First-principles data

Compound; Case; Method; Remark; Result
OSG network (SiCOH) of composition Si27C18O45H54 with 1.5 silicon atoms per CH3 group; reaction Si-O + HCl → Si-Cl + H-O of one molecule with one Si-O bond, lowest-lying among such bonds considered; PBE0-D3(BJ) on r2SCAN+rVV10 geometries; "barely checked against measurements; the glass is a bond-switching model; probably about 0.2 eV too low, to judge by coupled cluster on molecules"; reaction barrier measured from the free molecule and the empty glass 0.76 eV
OSG (SiCOH) with a Si-CH2-Si to Si-O-Si ratio of 1:3 (Si32C16O48H32 cell); reaction Si-O + HBr → Si-Br + H-O of one molecule with one Si-O bond, single site chosen for a low-energy product: bond length 1.62 Å, Si under attack with 4 O neighbors, departing O with 2 Si neighbors and a bond angle of 131°; PBE0-D3(BJ) on r2SCAN+rVV10 geometries; "barely checked against measurements; the glass is a bond-switching model; probably about 0.2 eV too low, to judge by coupled cluster on molecules; the highest of 2 saddles"; "reaction barrier measured from the free molecule and the empty glass 1.43 eV; activation energy relative to the molecule's lowest-energy state next to the bond 1.93 eV"
densified amorphous SiO2; reaction Si-O + H2O → Si-OH + H-O of one molecule with one Si-O bond, at one 1.65 Å bond picked for a low transition state, with the attacked Si bonded to 4 O, and the leaving O to 2 Si at an angle of 123° to the bond; rev-vdW-DF2 on r2SCAN+rVV10 geometries; "barely checked against measurements; the glass is a bond-switching model; probably about 0.2 eV too low, to judge by coupled cluster on molecules"; "reaction barrier measured from the free molecule and the empty glass 0.20 eV; activation energy relative to the molecule's lowest-energy state next to the bond 0.49 eV"
amorphous SiBCN containing 8 atomic percent hydrogen (modeled as Si28B24N54C8H10); reaction Si-N + H2 → Si-H + H-N of one molecule with one Si-N bond, single representative site, r(Si–N) = 1.74 Å, 4 N on the attacked Si, 1 B + 2 Si on the leaving N, angles to the bond 116°/121°; r2SCAN+rVV10; "barely checked against measurements; the glass is a bond-switching model; other bonds change too; this glass's gap and easiest reactions may be those of defects; probably about 0.2 eV too low, to judge by coupled cluster on molecules; the attacked bond doesn't fully break"; "reaction barrier measured from the free molecule and the empty glass 2.21 eV; activation energy relative to the molecule's lowest-energy state next to the bond 1.77 eV"
bare Mo(110); "reaction Mo(NtBu)2(NMe2)2 → Mo(NtBu)(NMe2)2* + NtBu* (Mo(NtBu)2(NMe2)2 = bis(tert-butylimido)bis(dimethylamido)molybdenum) at a full inhibitor layer of acetylacetone (enol) (bound by Hacac → C5H7O2* + ½ H2; 3.3 per nm²), 1.54 nm² cell"; r2SCAN+rVV10; "not checked against measurements; from a constrained structure, not a true saddle; its electronic state is in doubt; the inhibitors move aside, over an unknown barrier"; "E_TS − E(separated reactants) 5.97 eV; activation barrier from the adsorbed state 6.76 eV; shift of the transition-state energy by the inhibitor, inhibited less uninhibited surface, each at its best site 10.80 eV"
bare TiN(100) surface; "reaction MoCl5 → MoCl4* + Cl* at a full inhibitor layer of 1,2,4-triazole (bound by triazole → C2H2N3* + ½ H2; 5.6 per nm²), less one molecule per cell,, in-plane cell area 1.78 nm²"; rev-vdW-DF2//r2SCAN+rVV10; "not checked against measurements; from a constrained structure, not a true saddle"; "E_TS − E(separated reactants) -2.33 eV; shift of the transition-state energy by the inhibitor, inhibited less uninhibited surface, each at its best site 2.49 eV"
a-TiO2 slab with 4.1 surface OH per nm²; "reaction O-H* + HfCl4 → O-HfCl3* + HCl at a full inhibitor layer of pyridine (bound by pyridine + H* → C5H6N*; 1.4 per nm²), in-plane cell area 1.46 nm²"; rev-vdW-DF2//r2SCAN+rVV10; "not checked against measurements; from a constrained structure, not a true saddle; includes a rearrangement of the surface; one patch of a glass that a learned potential made; the reference layer relaxed to a lower form"; "E_TS − E(separated reactants) -1.00 eV; activation barrier from the adsorbed state 0.31 eV; shift of the transition-state energy by the inhibitor, inhibited less uninhibited surface, each at its best site 0.17 eV"
non-crystalline Si3N4 with 4.3 surface NH2 and 4.3 surface NH per square nanometer; "reaction [C4H8O]* + Ru(chd)(CO)3 → [C4H8O]Ru(chd)(CO)2* + CO (Ru(chd)(CO)3 = tricarbonyl(1,3-cyclohexadiene)ruthenium) at a full inhibitor layer of butanal (bound by butanal → C4H8O*; 0.9 per nm²), in-plane cell area 1.16 nm²"; r2SCAN+rVV10; "not checked against measurements; a structure isn't fully relaxed; from a constrained structure, not a true saddle; its edge-sharing tetrahedra may be unusually reactive; one patch of a glass that a learned potential made; the slab has a lower form"; "E_TS − E(separated reactants) 3.28 eV; activation barrier from the adsorbed state 4.10 eV"